Calculated properties

| crystal | symmetry | method | remark | result |
|---|---|---|---|---|
| K8Zn4Ge4O15(O2) | P21, no. 4 | r2SCAN meta-GGA | - | hole self-trapping energy 1.41 eV; depth of the self-trapped hole's level 2.92 eV |
| Al4Si13C15PN3 | P3, no. 143 | r2SCAN meta-GGA | - | shear modulus 181 GPa; Young's modulus 427 GPa |
| Tm2Ru3Ge5 | Ibam, no. 72 | r2SCAN meta-GGA | - | shear modulus 75 GPa; Young's modulus 194 GPa |
| Cu3TiO4(010) surface | P2/m, no. 10 | r2SCAN+U+rVV10 | may be polar | surface energy 1.1 J/m2 |
| Ta2FeNiGe2 | P21/m, no. 11 | r2SCAN meta-GGA | - | bulk modulus 196 GPa |
| pyrochlore Lu2V2O7 | Fd-3m, no. 227 | r2SCANh | - | volume 11 Å³/atom |
| Mn2Cu2Sn3 | Pnma, no. 62 | r2SCAN meta-GGA | - | bulk modulus 76 GPa |
| Nb3O7 | P21/m, no. 11 | r2SCAN+rVV10 | - | shear modulus 45 GPa; Young's modulus 113 GPa |